Simulation summary

Within harmonic transition-state theory on rev-vdW-DF2, the reaction Si2H6* → SiH3SiH2* + H* on Si-terminated CoSi2(111) precovered with 4.0 (Cp) per nm² (1.49 nm² cell) (remark: this method missed its lab check on clean surfaces' barriers; the layer has a lower arrangement that the search missed) is found to have a log10 of the forward rate constant in s⁻¹ (200 °C) of 1.3, a log10 of the forward rate constant in s⁻¹ (300 °C) of 3.1, a log10 of the forward rate constant in s⁻¹ (400 °C) of 4.4 and a log10 of the reaction probability per collision from the gas (300 °C, if the layer doesn't block it) of -8.9. An O atom (bonded to 3 In and 1 Zn at 2.07 to 2.20 Å) in amorphous 2:1:1 indium-gallium-zinc oxide (pristine, quenched model 8) was studied in r2SCAN with semicore states (remark: such values missed their lab check; a learned potential made the glass), where its quadrupole coupling C_Q of ¹⁷O equals -1.83 MHz. Substitutional Si on the Hf site next to substitutional W on the Hf site in ordered Hf0.5Zr0.5O2 [#7] (polar orthorhombic phase, Hf and Zr in alternate (001) planes, charge -1, spin 3/2, about C1 symmetry, nucleus: O with 2 Zr at 2.00 to 2.14 Å and 1 W at 2.06 Å, 2.06 Å from the atom with the most spin) was studied in HSE, where its isotropic ¹⁷O hyperfine coupling a equals -3.47 MHz, its axial ¹⁷O hyperfine coupling b (A∥ = a + 2b) equals 1.88 MHz, its net spin on the atom (in its Voronoi cell) equals 0.102 electrons, its net s spin on the atom (in its PAW sphere) equals 0.001 electrons and its net p spin on the atom (in its PAW sphere) equals 0.018 electrons. Within r2SCAN on HSE06 geometries, vanadium (V, which isn't a vacancy) on Si's site next to a vacancy of C in 4H-SiC [P63mc] (4H polytype, charge +2, spin 1/2, on the hexagonal site of C and the quasi-cubic site of Si, about Cs symmetry, nucleus: V with 3 C at 1.93 to 2.06 Å, part of the defect and with the most spin) (remark: not checked against measurements) is found to have a quadrupole coupling eQVzz/h of ⁵¹V of 3.95 MHz. Within DD-PBE0 on r2SCAN geometries, Rh_i in amorphous Al2SiO5 (charge: 0, configurational average over supercells) (remark: not checked against measurements; a learned potential made the glass) is found to have a barrier to migrate 10 Å from its lowest site of 1.97 eV. Substitutional Ge on the Zr site next to substitutional La on the Zr site in m-ZrO2 (charge 0, spin 1/2, about C1 symmetry, nucleus: La with 7 O at 2.24 to 2.52 Å, part of the defect, 4.46 Å from the atom with the most spin) was studied in HSE (remark: a lower, rearranged state exists; the isotropic part lacks core polarization), where its isotropic ¹³⁹La hyperfine coupling a equals 55.6 MHz and its axial ¹³⁹La hyperfine coupling b (A∥ = a + 2b) equals 14.8 MHz. a single Mg atom adsorbed on monolayer MoSe2 was studied in GGA-PBEsol (remark: the same calculation in r2SCAN+rVV10 missed its lab check on metal adatoms), where its adsorption energy from the free atom (negative if bound) equals -0.433 eV. hexafluoroacetylacetone (enol) adsorbed on Si(100)-(2×1), with one F on each dimer atom (adsorbed without dissociation, 0.85/nm²) was studied in ωB97M-V//r2SCAN+rVV10 (remark: not checked against measurements; at best metastable, as a reacted form is lower in r2SCAN+rVV10), where its adsorption energy (negative if bound) equals -0.60 eV. α-quartz SiO2(0001) carrying 9.7 F/nm², where 4.2 O/nm² were each replaced by 2 F (1.44 nm² supercell) was studied in HSE06//r2SCAN+rVV10, where its shift of the vacuum level from the unmodified surface (against the potential deep in the slab) equals 0.03 eV. Within HSE06 ΔSCF on r2SCAN+rVV10 geometries, a surface O atom (bonded to 2 Hf, and to Hf of the adsorbate; 0.5 Å below the adsorbate-free surface's top heavy atom; one of 2 alike) beside the adsorbed product of the step O-H* + (O)2HfCl2* → (O)3HfCl* + HCl (earlier: HfCl4 binds at O-H and loses Cl as HCl, then the grafted group loses Cl as HCl to another O-H) on hydroxylated monoclinic HfO2(001), with 7.6 bridging OH per nm² (coverage 0.95 per nm²) (remark: its lab check passed, but had no case like this; the product may have lower forms) is found to have a core-level O 1s binding energy (from the vacuum level of the adsorbate-free surface, calibrated to one measured line) of 535.32 eV and a core-level O 1s binding-energy shift (relative to the substrate's own line) of 0.01 eV. the gas-phase dissociative ionization e⁻ + InMe2(iBu) → InMe(iBu) + CH3⁺ + 2 e⁻ was studied in CCSD(T)//ωB97X-D3(BJ) (remark: not checked against measurements), where its thermochemical threshold energy at 0 K equals 12.53 eV. Al at an interstitial site in NiSi2 [#225] was studied in RPBE on r2SCAN geometries (remark: not checked against measurements; it pushes an atom of Si off its site), where its solution energy (against bulk Al) equals 2.88 eV. An O atom (bonded to 3 Ga at 1.83 to 1.89 Å) in amorphous Ga2O3 (pristine, quenched model 5) was studied in LAK on r2SCAN geometries (remark: such values missed their lab check; a learned potential made the glass), where its quadrupole coupling C_Q of ¹⁷O equals 3.94 MHz. Within HSE06 ΔSCF, an As atom (bonded to 1 Si at 2.42 Å, 1 Ga at 2.49 Å and 1 In at 2.67 Å; bonded to the added Si; 0.6 Å into the In0.5Ga0.5As from the interface) at a Ga dangling bond (backed by three As) with Si in place of the Ga (charge +1; spin moment 1 μB; 1.0 Å into the In0.5Ga0.5As from the interface) in a stack of Al2O3-covered In0.5Ga0.5As(110) (remark: atoms' shifts narrowly missed their lab check; one small model of the interface; the alloy is an ordered stand-in; the mean of any spin-split line) is found to have a core-level As 3d binding-energy shift (relative to the same atom without the defect) of 0.67 eV. The reaction GaCH3(g) + NH2* → NH(GaH(CH3))* (insertion in a surface bond) at a surface In atom on H-precovered InN(0001), reaction site excepted (H on 3 of every 4 surface atoms, including a neighbouring In, 1.30 nm² slab cell) was studied in rev-vdW-DF2//r2SCAN+rVV10 (remark: not checked against measurements; the path was followed in a higher electronic state; the surface rearranged as it relaxed), where its transition-state energy (relative to the separated reactants) equals -0.72 eV and its reverse barrier equals 0.61 eV. the gas-phase ligand exchange SnH(CH3)3 + BH3 → SnH2(CH3)2 + BH2CH3 was studied in ωB97X-D3(BJ), where its Sn-C distance (reacting bond in the first reactant) equals 2.13 Å, its Sn-C Mayer bond order (reacting bond in the first reactant) equals 1.03, its Hirshfeld charge on the Sn in the first reactant equals 0.47 e, its B-H distance (reacting bond in the second reactant) equals 1.20 Å, its B-H Mayer bond order (reacting bond in the second reactant) equals 0.98 and its Hirshfeld charge on the B in the second reactant equals 0.18 e. Mo on the Si site at the (101) twin boundary in MnP-type NiSi (1.01 nm² per solute atom) was studied in GGA-PBEsol (remark: not checked against measurements; the fracture surfaces are metastable; may depend strongly on the coverage), where its Rice-Wang change in the work of separation per solute atom (negative if embrittling) (solute at its most stable site on either fracture surface) equals 0.17 eV. Within HSE06 on r2SCAN geometries, an In atom (neighbours O at 2.10, 2.10, 2.20, 2.21, 2.26 and 2.34 Å; nearest metal Ga at 3.08 Å; 4.64 Å from the defect) at an O vacancy holding one H (charge 0; as H on metal; the missing O was bonded to 1 In and 2 Ga; nearest metals Ga at 1.7 Å, In at 2.1 Å, Ga at 2.4 Å, In at 3.0 Å and Ga at 3.6 Å) in amorphous In-Ga-O with In:Ga = 1:2 (remark: not checked against measurements; a learned potential made the glass; it may ionize in a larger cell; this method's Ga and In couplings were 30 to 70% too small in two measured radicals; the isotropic part lacks core polarization; this form is never the stable one in HSE06) is found to have an isotropic ¹¹⁵In hyperfine coupling of 88.0 MHz, a principal ¹¹⁵In hyperfine value (smallest in size) of 85.0 MHz, a principal ¹¹⁵In hyperfine value (middle in size) of 86.0 MHz and a principal ¹¹⁵In hyperfine value (largest in size) of 93.0 MHz. Within PBEsol on r2SCAN geometries, Ag on Ru's site in amorphous Ru46W28N26 (mean over sites) (remark: not checked against measurements; a learned potential made the glass; only 1 site gave a value; sites were chosen for an easy hop of the host's atom) is found to have a binding energy to a neighbouring Ru vacancy (positive if they attract) of 0.79 eV and a barrier to hop into a neighbouring Ru vacancy of 0.08 eV. Within TASK, an O vacancy with added H and F near the interface of orthorhombic Hf0.5Zr0.5O2(100) on amorphous SiO2 (d = 0.3 Å from interface 1, in the o-Hf0.5Zr0.5O2 region) (remark: one site in one model; shallow levels aren't counted) is found to have a stable charge with the Fermi level at the VBM of orthorhombic Hf0.5Zr0.5O2 of 2 e and a stable charge with the Fermi level at the CBM of orthorhombic Hf0.5Zr0.5O2 of -2 e. CH3CH(CH3)OH(ads) → CH3CH(CH2)OH(ads) + H(ads) on Ru(0001) with 1.3 nm⁻² of preadsorbed 1,5-cyclooctadiene (1.59 nm² cell, cod: 1,5-cyclooctadiene) was studied in optB88-vdW//rev-vdW-DF2 (remark: the same calculation in rev-vdW-DF2 missed its lab check on clean surfaces' barriers; any barrier to entering the layer is left out), where its energy of the transition state relative to the gas-phase reactant equals 0.04 eV. C on O's site next to Zr on Al's site in alpha-Al2O3 [R-3c] (in its lowest form at each charge) was studied in HSE (remark: the supercell may bias an open shell's anisotropy; not checked against measurements), where its slope of the formation energy with tensile biaxial strain in the (001) plane (charge 0) equals -425 meV/%, its slope of the formation energy with tensile strain under uniaxial stress along [100] (charge 0, minimum over orientations) equals -157 meV/% and its slope of the formation energy with tensile strain under uniaxial stress along [100] (charge 0, maximum over orientations) equals -140 meV/%. Within r2SCAN+rVV10, a free-standing (001) film of 6 cation layers cut from monoclinic (P21/c) Hf0.5Zr0.5O2 (Hf and Zr in alternate planes, 2×1 cell, bare, doped with 1 Si for Hf per 53 Å² cell, dopants in the second cation layer at the face with the lower vacuum level before doping) (remark: not checked against measurements) is found to have a mean change on doping in the bond vectors of cation layer 1 (counted from the face with the higher vacuum level before doping) of 0.03 Å, a mean change on doping in the bond vectors of cation layer 2 (counted from the face with the higher vacuum level before doping) of 0.05 Å, a mean change on doping in the bond vectors of cation layer 3 (counted from the face with the higher vacuum level before doping) of 0.09 Å, a mean change on doping in the bond vectors of cation layer 4 (counted from the face with the higher vacuum level before doping) of 0.20 Å, a mean change on doping in the bond vectors of cation layer 5 (counted from the face with the higher vacuum level before doping) of 0.36 Å and a mean change on doping in the bond vectors of cation layer 6 (counted from the face with the higher vacuum level before doping) of 0.33 Å. Within r2SCAN+rVV10, a vacuum-separated HfO2 (001) slab containing 6 cation planes and constructed from the non-centrosymmetric orthorhombic structure (space group Pca2_1) (polar axis along c, 1×2 supercell (52 Å²) with 2 OH⁻ adsorbed on the positive surface and 2 H⁺ on the negative surface, 2 In substituting for Hf and 1 oxygen vacancy, dopants in the outermost cation layer of the negative polar surface) (remark: not checked against measurements) is found to have a mean change on doping in the bond vectors of cation layer 1 (counted from the polarization's positive face) of 0.01 Å, a mean change on doping in the bond vectors of cation layer 2 (counted from the polarization's positive face) of 0.01 Å, a mean change on doping in the bond vectors of cation layer 3 (counted from the polarization's positive face) of 0.02 Å, a mean change on doping in the bond vectors of cation layer 4 (counted from the polarization's positive face) of 0.06 Å, a mean change on doping in the bond vectors of cation layer 5 (counted from the polarization's positive face) of 0.23 Å and a mean change on doping in the bond vectors of cation layer 6 (counted from the polarization's positive face) of 0.74 Å. Within harmonic transition-state theory on optB88-vdW//rev-vdW-DF2, the reaction Ir(MeCp)(chd)* → Ir(cyclo[CH2CHCHCHCHCH])(MeCp)* + H* on Ir(211) precovered with 7.7 CO per nm² (1.82 nm² cell, chd: 1,3-cyclohexadiene) (remark: the same calculation in rev-vdW-DF2 missed its lab check on clean surfaces' barriers; any barrier to entering the layer is left out; may be too fast, as any rise to the separated fragments isn't counted) is found to have a log10 of the reaction probability per collision from the gas (300 °C, if the layer doesn't block it) of 0.0. vacant N site near the boundary between Si3N4 and GaN(1-100) (GaN side of interface 2, depth 3.4 Å, 4 Ga first neighbours) was studied in HSE (remark: one site in one model; this method missed its lab check), where its vertical level above valence band of GaN (charge 0 to -1) equals 3.70 eV, its relaxation energy after the vertical transition (charge 0 to -1) equals 0.74 eV, its vertical level above valence band of GaN (charge -1 to 0) equals 2.20 eV, its relaxation energy after the vertical transition (charge -1 to 0) equals 0.76 eV and its mass-weighted displacement ΔQ between the charge states (0/-1) equals 3.0 amu^½ Å. The band of the O-C stretch of CH2 bonded to C and O (mixed with the C-C stretch of CH3 bonded to C; 2 modes per cell) at the reacting site after the step O-H* + Si(OEt)4 → O-Si(OEt)3* + EtOH on a-InGaZnO4 (6.9 OH/nm²) (1.2 nm² surface cell) was studied in r2SCAN+rVV10 (remark: not checked against measurements; one small patch, and a learned potential made the glass; the product may have lower forms), where its infrared intensity (per cell, field normal to the surface) equals 83 km/mol. the reaction CHCHCHCHCHC* → CCHCHCHCHC* + H* on Al/Ru-terminated RuAl(110) was studied in harmonic transition-state theory on r2SCAN+rVV10//rev-vdW-DF2 (remark: the same calculation in rev-vdW-DF2 missed its lab check on barriers; the slab's lower magnetic state isn't used), where its log10 of the forward rate constant in s⁻¹ (200 °C) equals 10.9, its log10 of the forward rate constant in s⁻¹ (300 °C) equals 11.4, its log10 of the forward rate constant in s⁻¹ (400 °C) equals 11.8 and its log10 of the backward rate constant in s⁻¹ (300 °C, per site at unit coverages) equals 6.1. The Au solute atom at the (100) surface of Cu [#225] (surface: vicinal (9 -1 1) (no reconstruction), step-edge direction: [011], terrace width: 11.4 Å, coverage: 1 Au per 7.6 Å of step) was studied in RPBE on rescaled PBEsol geometries (remark: the same calculation in r2SCAN+rVV10 missed its lab check), where its binding energy to the step (from its best terrace site to its best step site, positive if it gathers at steps) equals 0.07 eV, its change in the step energy per length (on moving the Au from the terrace to the step) equals -9 meV/Å, its log10 of the ratio of its best step site's occupancy to its best terrace site's (dilute Boltzmann estimate at 25 °C) equals 1.1, its log10 of the ratio of its best step site's occupancy to its best terrace site's (dilute Boltzmann estimate at 200 °C) equals 0.7 and its log10 of the ratio of its best step site's occupancy to its best terrace site's (dilute Boltzmann estimate at 400 °C) equals 0.5. Within RPBE//rev-vdW-DF2, the reaction Rh(CH2CHCH2)(CO)2* → Rh(CO)2* + CH2CHCH2* on Rh(211) precovered with 11.2 H per nm² (1.07 nm² cell) (remark: it binds differently on the clean surface; the clean surface's value is doubtful) is found to have an energy of the transition state less that on the clean surface, both relative to the gas of 1.57 eV. Within ωB97M-V//r2SCAN+rVV10, C2H4 on unpassivated hexagonal La2O3(0001) (adsorbed without dissociation, 0.83/nm²) is found to have an adsorption energy (negative if bound) of -0.39 eV. One NO molecule in porous organosilicate glass (SiCOH) with two methyl groups to three Si (modelled as Si27C18O45H54) was studied in transition-state theory on r2SCAN on r2SCAN+rVV10 geometries (remark: not checked against measurements; the glass is a bond-switching model; the search can miss sites where the gas takes an electron or reacts; uncertain by an order of magnitude or more; a real film may be far more permeable; in some cells the top is approximate, as no saddle converged, or a lower path may be missing), where its log10 of the permeability in mol/(m s Pa) (dilute gas, 25 °C, median over 5 cells) equals -13.0, its log10 of the permeability in mol/(m s Pa) (dilute gas, 200 °C, median over 5 cells) equals -12.9 and its log10 of the permeability in mol/(m s Pa) (dilute gas, 400 °C, median over 5 cells) equals -12.9.